According to DFT (r2SCAN), Ge at the Zn position (Ge_{Zn}) in GaInZnO4 (space group R3m, No. 160) has a Bader charge of the Ge atom (defect charge +2) of 2.45 e.
According to hybrid DFT (HSE06), In at the Hf position next to an O vacancy defect (In_{Hf}–v_{O}) in m-HfO2 (charge +2, spin 1/2, on the O site with 3 Hf at a mean 2.08 Å, about C1 symmetry, nucleus: Hf with 7 O at 2.06 to 2.24 Å, 3.38 Å from the atom with the most spin) (remark: the isotropic part lacks core polarization) has a principal ¹⁷⁷Hf hyperfine value (smallest in size) of -2.56 MHz, a principal ¹⁷⁷Hf hyperfine value (middle in size) of -2.75 MHz and a principal ¹⁷⁷Hf hyperfine value (largest in size) of -2.98 MHz.
According to B2GP-PLYP-D3(BJ)//ωB97X-D3(BJ), the Rh(CO) + Br channel of gas-phase RhBr(CO) dissociation (remark: not checked against measurements) has a bond dissociation energy at 0 K of 2.65 eV.
According to PBEsol ΔSCF on r2SCAN+rVV10 geometries, a C atom (bonded to 3 H and C; one of 3 alike) of intact adsorbed AlEt3 on hydroxylated α-cristobalite SiO2(101) (single silanols, 4.9 OH/nm²) (adsorbed at an areal density of 0.61/nm²) (remark: its lab check passed, but had no case like this) has a core-level C 1s binding energy (from the vacuum level of the adsorbate-free surface, calibrated to one measured line) of 289.42 eV.
According to RPBE + dilute-defect thermodynamics, an Al vacancy defect (v_{Al}) in Al3Ni2 (space group P-3m1, No. 164) (site symmetry 3m., multiplicity 2) (remark: the same calculation in r2SCAN missed its lab check on diffusion in compounds) has an effective (Arrhenius) formation energy at 300 °C (stoichiometric crystal) of 2.68 eV, an effective (Arrhenius) formation energy at 300 °C (0.2 at.% excess Al) of 2.88 eV and an effective (Arrhenius) formation energy at 300 °C (0.2 at.% excess Ni) of 2.33 eV.
According to harmonic transition-state theory on r2SCAN+rVV10//rev-vdW-DF2, CHC* → C2* + H* on Al/Co-terminated CoAl(110) (remark: the same calculation in rev-vdW-DF2 missed its lab check on barriers; the slab's lower magnetic state isn't used) has a log10 of the forward rate constant in s⁻¹ (200 °C) of 0.3, a log10 of the forward rate constant in s⁻¹ (300 °C) of 2.6 and a log10 of the forward rate constant in s⁻¹ (400 °C) of 4.2.
At the r2SCAN+rVV10//rev-vdW-DF2 level, Zn–F bond cleavage in adsorbed ZnF on Mo(110), leaving Zn* and F* (remark: this method puts whole depositions too far uphill) shows a reaction energy (each species adsorbed separately) of -0.38 eV.
At the r2SCAN on r2SCAN+rVV10 geometries level, a surface O atom (bonded to 3 Al, and to Mo of the adsorbate; 0.1 Å below the adsorbate-free surface's top heavy atom) beside the adsorbed product of the step MoF6 → MoF5* + F* on bare (0001) surface of α-Al2O3 (adsorbed at an areal density of 0.73/nm²) (remark: the product may have lower forms) shows a Bader charge of O (ground state) of -1.50 e.
According to ωB97M-V/SMD//B3LYP-D4, the intermediate in the aqueous cleavage of the Si-Ge bond of SiHF2-GeH3 (a cluster model of SiGe) by water (3 further explicit waters, in pure water, associative path; at this point: adduct) has a Si-Ge Wiberg bond order (bond to the leaving group) of 0.89, an intrinsic atomic orbital charge on the central Si of 1.36 e, an intrinsic atomic orbital charge on the leaving Ge of 0.12 e and a Si-O Wiberg bond order (new bond) of 0.65.
According to r2SCAN + Landauer transport, nickel incorporated on the aluminum sublattice at the Σ5 (210) symmetric tilt grain boundary about [001] in CsCl-type NiAl (2.73 at/nm² of solute) (remark: this method missed its lab check on pure metals' clean boundaries; may not be converged) has a specific resistance added to the clean boundary's of 0.172 fΩ m², a specific resistance of 0.989 fΩ m², a mean electron reflection probability of 50.2 % and a Landauer conductance per area of 0.5070 ×10¹⁵ S/m².
At the harmonic transition-state theory on r2SCAN+rVV10//rev-vdW-DF2 level, CHCO* → CHC* + O* on Ru(10-15) (remark: the same calculation in rev-vdW-DF2 missed its lab check on barriers) shows a log10 of the forward rate constant in s⁻¹ (200 °C) of 5.7, a log10 of the forward rate constant in s⁻¹ (300 °C) of 6.9, a log10 of the forward rate constant in s⁻¹ (400 °C) of 7.8 and a log10 of the backward rate constant in s⁻¹ (300 °C, per site at unit coverages) of -4.9.
At the DFT (r2SCAN) level, C at 8 atoms per nm² sandwiched by CsCl-type RhAl(110) on either side (stacking from bottom to top, close-packed rows parallel) (remark: an idealized interface) shows a net Bader charge per area of the C of -6.5 e/nm².
At the hybrid DFT (HSE06) level, silver atom replacing selenium in a free-standing 2H-WSe2 monolayer (remark: a lower bound, as the guest's own compounds aren't counted; not checked against measurements) shows a formation energy when neutral (W-rich, with Ag from fcc Ag) of 2.48 eV and a formation energy when neutral (Se-rich, with Ag from fcc Ag) of 3.45 eV.
According to DFT (r2SCAN), interstitial F in 4H-SiC (space group P63mc) (4H polytype, charge -1, atom: C with 4 Si at 1.84 to 1.94 Å and 1 F at 2.29 Å, 2.3 Å from the defect) has a Bader charge of C (ground state) of -2.70 e and a change in the Bader charge of C (from the perfect crystal) of 0.03 e.
According to RPBE, (11-25)[1-100] symmetric tilt grain boundary in hcp Re (remark: the same calculation in r2SCAN missed its lab check) has a grain boundary energy of 1.776 J/m².
At the HSE06-D3(BJ)//r2SCAN+rVV10 level, the reaction Si2H6(g) + H* → SiH3* + SiH4(g) (exchange with a surface group; the molecule's Si atom gives one of its own H atoms to the leaving group, and takes the surface's) at a surface Si atom on H/Si(111) (1.15 nm² supercell) (remark: not checked against measurements; a higher saddle may lie on the way) shows an activation barrier (from the adsorbed state) of 1.73 eV, a transition-state energy (relative to the separated reactants) of 1.38 eV, a reverse barrier (from the adsorbed products) of 1.99 eV and an overall barrier (largest rise from any state to a later one, desorption included) of 1.73 eV.
According to PBEsol + Boltzmann transport with a constant mean free path, L12 GaPt3 (r2SCAN lattice parameters and atomic positions) (remark: not checked against measurements; the lattice has imaginary phonons at 295 K in one or more functionals) has a transverse orbital magnetoresistance Δρ/ρ (averaged over three axes, with field times mean free path at 100 T nm) of 1.0 %, a transverse orbital magnetoresistance Δρ/ρ (averaged over three axes, with field times mean free path at 1000 T nm) of 31 %, a longitudinal orbital magnetoresistance Δρ/ρ (averaged over three axes, with field times mean free path at 100 T nm) of 0.87 % and a longitudinal orbital magnetoresistance Δρ/ρ (averaged over three axes, with field times mean free path at 1000 T nm) of 26 %.
At the optB88-vdW//rev-vdW-DF2 level, the reaction Ir(Me-amd)* + O* → Ir* + CH3NC(CH3)(O)NCH3* on Ir(111) (Me-amd: N,N'-dimethylacetamidinate) (remark: this method puts whole depositions too far uphill) shows a reaction energy (each species adsorbed separately) of 1.20 eV.
At the LAK on r2SCAN geometries level, an O atom (neighbours Zn at 1.97 Å (which has 4 O), Zn at 2.03 Å (4 O), Zn at 2.15 Å (4 O), In at 2.19 Å (4 O); 3.52 Å from the defect) at an O vacancy (charge +1; the missing O was bonded to 2 In and 1 Zn; nearest metals Zn at 1.8 Å, In at 2.2 Å, In at 2.3 Å, Zn at 3.2 Å and Zn at 3.3 Å) in a-In-Zn-O (cation ratio In:Zn = 1:3) (remark: not checked against measurements; a learned potential made the glass; it may ionize in a larger cell; this form is never the stable one in HSE06) shows an isotropic ¹⁷O hyperfine coupling of -43.0 MHz, a principal ¹⁷O hyperfine value (smallest in size) of -32.7 MHz, a principal ¹⁷O hyperfine value (middle in size) of -33.0 MHz and a principal ¹⁷O hyperfine value (largest in size) of -63.4 MHz.
At the DFT (r2SCAN) level, H at the coincidence interface of Ir(111) with bcc Ta(110) (one solute atom per 0.77 nm², matched at 6:5 surface cells, rotated by 19.5°, Ta strained by 0.8% and -1.3%) (remark: not checked against measurements; an idealized interface, with no sites tried inside the Ta; the conductor would break within itself first) shows a free-surface segregation energy from an interstitial site in bulk Ir (negative if bound) (solute on the Ir fracture surface) of -1.64 eV.
At the transition-state theory on ωB97M(2)//PBE0-D3(BJ) level, the gas-phase reaction ZnCl(O2CH) → ZnHCl + CO2 (remark: not checked against measurements) shows a log10 of the high-pressure rate constant in s⁻¹ (200 °C) of -3.5, a log10 of the high-pressure rate constant in s⁻¹ (300 °C) of -0.5 and a log10 of the high-pressure rate constant in s⁻¹ (400 °C) of 1.6.
According to RPBE on r2SCAN+rVV10 geometries, a lone cobalt (Co) atom on free-standing pristine monolayer h-BN, lattice stretched 4% in both in-plane directions (remark: not checked against measurements; assumes that the spin changes freely) has a barrier to pass through the sheet from where it lands of 3.87 eV.
According to r2SCAN+rVV10, a single Cu adatom at a close-packed step of Al(100) has a distance to the nearest Al atom (at the step's foot) of 2.39 Å and a magnitude of its Hirshfeld spin moment (at the step's foot) of 0.00 μB.
At the scalar-relativistic ωB97M-V level, an isolated O⁰–Sb⁰ atom pair (lowest-lying state found, measured from the free-atom dissociation limit) (remark: not checked against measurements) shows an interaction energy (0.2 Å apart) of 7602.0 eV, an interaction energy (0.25 Å apart) of 4690.6 eV, an interaction energy (0.3 Å apart) of 3080.5 eV, an interaction energy (0.35 Å apart) of 2140.8 eV, an interaction energy (0.4 Å apart) of 1546.7 eV and an interaction energy (0.45 Å apart) of 1132.8 eV.